First-principles data

Compound, Space group, System, Theory, Remark, Result
W dissolved interstitially in a-SiCN:H with 21% H, -, "net charge 0, mean of per-cell minimum-energy sites", DD-PBE0 on r2SCAN geometries, not checked against measurements; the glass is a bond-switching model; the guest binds to a flaw of the glass in some cells; the glass settled further in some cells, solution energy (against a free W atom) -6.54 eV
amorphous LaAlO3, -, "one Kr atom, at one cell's lowest site, centred 2.11 Å from the nearest atom of the undisturbed glass, closest contact Kr to O 2.89 Å", PBE0-D3(BJ) on r2SCAN+rVV10 geometries, not checked against measurements; a learned potential made the glass; bonds of the glass change; counted from a lower form of the glass, "solution energy (from the free gas, negative if bound) 0.82 eV"
Re, P63/mmc, Os on Re's site, r2SCAN, not checked against measurements, solution energy (against bulk Os) -0.28 eV
trigonal tungsten carbide W2C, "P-31m, #162", "N trapped at a vacancy of W, N coordinated by 5 W and 2 C, vacancy formation energy included, N referenced to N2 gas and removed W to elemental W", PBEsol on rescaled r2SCAN geometries, not checked against measurements, solution energy (without zero-point energy) 1.56 eV; solution energy (with zero-point energy from r2SCAN) 1.59 eV